Simulation summary

According to DD-r2SCAN, a titanium-for-hafnium substitution (Ti_Hf) in monoclinic hafnia (P2₁/c, No. 14) (in its lowest form at each charge) (remark: the supercell may bias an open shell's anisotropy; not checked against measurements) has a linear strain dependence of the formation energy under in-plane biaxial tension on (001), defect charge -1, Fermi level pinned at the valence band edge of 15 meV/% and a rate of change of formation energy with axial tensile strain, stress applied along [100] only, charge -1, electron chemical potential at the valence band maximum of -40 meV/%.

According to DFT-r2SCAN, a rhodium-for-aluminum substitution (Rh_Al) in alpha-aluminum oxide (R-3c, No. 167) (in its lowest form at each charge) (remark: the supercell may bias an open shell's anisotropy; not checked against measurements) has a linear strain dependence of the formation energy under in-plane biaxial tension on (001), defect charge -1, Fermi level pinned at the valence band edge of -325 meV/%, a dE_f/dε for uniaxial stress ∥ [100] (ε > 0 in tension, q = -1, EF = E_VBM, min. over orientations) of -142 meV/% and a max. dE_f/dε over orientations (uniaxial stress ∥ [100], tensile ε > 0, q = -1, EF = E_VBM) of -86 meV/%.

At the DFT-r2SCAN level, a silicon-for-hafnium substitution complexed with an oxygen-site vacancy (Si_Hf–V_O) in monoclinic ordered Hf₀.₅Zr₀.₅O₂ (Pc, No. 7) (an ordered alloy, in its lowest form at each charge) (remark: the supercell may bias an open shell's anisotropy; not checked against measurements) shows a linear strain dependence of the formation energy under in-plane biaxial tension on (001), defect charge -1, Fermi level pinned at the valence band edge of -45 meV/% and a rate of change of formation energy with axial tensile strain, stress applied along [100] only, charge -1, electron chemical potential at the valence band maximum of 20 meV/%.

At the DFT-HSE06 level, a tungsten-for-indium substitution complexed with a zinc-site vacancy (W_In–V_Zn) in monoclinic IGZO (InGaZnO₄) (P2/m, No. 10) (with its cations ordered, in its lowest form at each charge) (remark: the supercell may bias an open shell's anisotropy; not checked against measurements) shows a dE_f/dε for biaxial strain in the (001) plane, tension positive, q = 0 of -3 meV/% and a ∂E_form/∂ε for [100] uniaxial loading with free lateral relaxation, tensile strain positive, charge 0 of -46 meV/%.